## zinc aluminum telluride Zn₃Al₂Te₆ (space group C2, no. 5)
r2SCAN meta-GGA results
rigidity modulus: 23 GPa
elastic modulus (E): 58 GPa

## intermetallic Li₃YIn₄ (space group R3̄m, no. 166)
r2SCAN meta-GGA results
rigidity modulus: 12 GPa
elastic modulus (E): 34 GPa

## Cu₂ZnGeTeS₃ (space group Cm, no. 8)
r²SCAN+rVV10 results
rigidity modulus: 33 GPa
elastic modulus (E): 87 GPa

## cadmium indium chromium sulfide CdInCrS₄ (space group Imma, no. 74)
r2SCAN meta-GGA results
rigidity modulus: 30 GPa
elastic modulus (E): 80 GPa